compound  symmetry  case  theory  remark  result
In2Pd8Se  P4/mmm, #123  -  DFT (PBE)  -  density of states within about 0.4 eV of the Fermi level 0.349 states/eV per atom
Hf2CN  R-3m  P substituting for C, 1 in 7  DFT (PBE)  -  density of states within about 0.4 eV of the Fermi level 0.219 states/eV per atom
hcp Zn  P63/mmc, #194  -  DFT-LDA  -  density of states within about 0.4 eV of the Fermi level 0.190 states/eV per atom
SrCu5  P6/mmm  neutral Sr vacancy, under +3% of biaxial strain in the (0001) plane, 36-atom cell  DFT (PBE)  -  density of states within about 0.4 eV of the Fermi level 0.375 states/eV per atom
HfN2W  P-6m2, #187  -  DFT (PBE)  -  density of states within about 0.4 eV of the Fermi level 0.185 states/eV per atom
Pt2SSe2Te  P3m1, #156  phosphorus substituting for sulfur, 1 of 4 replaced  LDA+SOC  -  density of states within about 0.4 eV of the Fermi level 0.287 states/eV per atom
MoSi8W3  C2/m, #12  neutral hydrogen at an interstitial site, calculated in a cell of 36 atoms  DFT (PBEsol)  -  density of states within about 0.4 eV of the Fermi level 0.135 states/eV per atom
α-CTa2  -  tungsten substituting for tantalum, 1 of 18 replaced  DFT (PBE)  -  density of states within about 0.4 eV of the Fermi level 0.283 states/eV per atom
Bi3Se4  R-3m, #166  lead substituting for bismuth (site 1 of 2), 1 of 12 replaced  PBE+D3(BJ)  doubtful  density of states within about 0.4 eV of the Fermi level 0.297 states/eV per atom
CoNi3Si8  P4/mmm, #123  neutral vacant cobalt site, calculated in a cell of 48 atoms  DFT-LDA  -  density of states within about 0.4 eV of the Fermi level 0.256 states/eV per atom
AuCdSn2  P-3m1, #164  indium substituting for cadmium, 1 of 9 replaced  PBE+D3(BJ)  -  density of states within about 0.4 eV of the Fermi level 0.355 states/eV per atom
Al2Hf2NiTi3Zr  Pm, #6  -  DFT (PBE)  -  density of states within about 0.4 eV of the Fermi level 1.037 states/eV per atom
Co3NiSi8  Cmmm  neutral Ni-on-Co antisite (site 2 of 2), 24-atom cell  DFT (PBEsol)  -  density of states within about 0.4 eV of the Fermi level 0.219 states/eV per atom
HfTaSi2  R-3m  neutral Ta vacancy, 28-atom cell  DFT (PBE)  -  density of states within about 0.4 eV of the Fermi level 0.505 states/eV per atom
CoNiPtRu  P4mm, #99  -  revPBE  -  density of states within about 0.4 eV of the Fermi level 1.290 states/eV per atom; spin polarisation near the Fermi level -13.89 %; largest spin moment on one atom 1.266 μB
N2VZr  P-3m1, #164  niobium substituting for zirconium, ε_biaxial = -4.5%, strain plane (0001) in the ordered-cell basis, doping level 1/9  DFT (PBEsol)  -  density of states within about 0.4 eV of the Fermi level 0.518 states/eV per atom
Pd4Si2Zr3  P-62m, #189  -  DFT (PBE)  -  density of states within about 0.4 eV of the Fermi level 0.570 states/eV per atom
W2Ni3Si  P63/mmc  -  DFT (PBEsol)  -  density of states within about 0.4 eV of the Fermi level 0.910 states/eV per atom
LaPd5YZn5  P3m1, #156  -  DFT (PBE)  -  density of states within about 0.4 eV of the Fermi level 0.416 states/eV per atom
Ni2GeSi  P21/m  Co substituting for Ni (site 1 of 2), 25% Co  DFT (PBEsol)  -  density of states within about 0.4 eV of the Fermi level 0.311 states/eV per atom
MoNbSe8W2  Pmm2, #25  tellurium substituting for selenium (next to 2 Mo and 1 W), 1 of 16 replaced  GFN1-xTB (tight binding)  -  density of states within about 0.4 eV of the Fermi level 0.312 states/eV per atom
AsPt  P63/mmc, #194  germanium substituting for arsenic, with 25% germanium  LDA+SOC  -  density of states within about 0.4 eV of the Fermi level 0.449 states/eV per atom
Al3IrRh2  Cmmm, #65  -  DFT-LDA  doubtful  density of states within about 0.4 eV of the Fermi level 0.282 states/eV per atom
MoPt4Si6Zr  Pm, #6  -  DFT (PBEsol)  -  density of states within about 0.4 eV of the Fermi level 0.286 states/eV per atom